With r2SCAN+rVV10, we obtain for rhombohedral Br<sub>3</sub>GdI<sub>3</sub>Na<sub>3</sub> in R3 a bulk modulus B of 17 GPa. With r2SCAN meta-GGA, we obtain for ThCr2Si2-type Ir<sub>2</sub>LaSi<sub>2</sub> a bulk modulus B of 156 GPa. Calculations on monoclinic ordered Hf<sub>0.75</sub>Ti<sub>0.25</sub>SnO<sub>3</sub> in Pm with r2SCAN meta-GGA yield a bulk modulus B of 124 GPa. Calculations on monoclinic CoO<sub>32</sub>Y<sub>15</sub> in Cm with r2SCAN meta-GGA yield a bulk modulus B of 152 GPa.